According to mTASK, GeSSe (space group I2_12_12_1) (remark: doubtful) has a directionally averaged hole effective mass (harmonic mean) of 0.734 m_e.